| crystal | symmetry | system | method | remark | result |
|---|---|---|---|---|---|
| cubic C | Fd-3m | O–O defect pair (O_C–O_C), in its lowest form at each charge | HSE06 | - | Fermi level above EV at which the stable charge state changes between +2 and +1, for a hydrostatic volume change of -1.5% 1.665 eV; Fermi level above EV at which the stable charge state changes between +2 and +1, for a hydrostatic volume change of +1.5% 1.534 eV; thermodynamic transition level +2/+1 above the valence band edge for -2% biaxial strain on (001), in the most stable defect orientation 1.334 eV; thermodynamic transition level +2/+1 above the valence band edge for +2% biaxial strain on (001), in the most stable defect orientation 1.057 eV; Fermi level above EV at which the stable charge state changes between +2 and +1, for the lowest-energy defect orientation at -1% strain under uniaxial stress along [110] 1.495 eV; Fermi level above EV at which the stable charge state changes between +2 and +1, for the lowest-energy defect orientation at +1% strain under uniaxial stress along [110] 1.538 eV |
| Ti(CH3NCH2)(N(CH3)2)2Cp adsorbed on Al-terminated γ-TiAl(110) | - | - | rev-vdW-DF2 | this method missed its lab check | E_f (vs. Ti(s), CH4(g), NH3(g), H2(g)) 8.68 eV |
| a-SiO2 with 4.1 OH/nm² | - | reaction O-H* + SiH4 → O-SiH3* + H2 (first ligand exchange), 1.45 nm² cell | HSE06-D3(BJ)//r2SCAN+rVV10 | r2SCAN+rVV10 missed its lab check on barriers; one patch of a glass that a learned potential made | forward reaction barrier from the adsorbed state 1.64 eV; apparent activation energy (TS relative to the separated reactants) 1.23 eV; reverse barrier from the adsorbed products 2.07 eV; overall activation energy, largest rise from any state to a later one, with desorption included 1.64 eV |
| 4H-SiC(0001) surface with each topmost Si atom terminated by one H | - | band of the rock of CH3 bonded to Si (the 3rd highest in wavenumber of 3 such; one mode per cell) at the reacting site after the step Si-H* + SiMe3(NMe2) → Si-SiMe3* + HNMe2, 1.0 nm² cell | rev-vdW-DF2 | the product may have lower forms | ω_harm 675 cm-1 |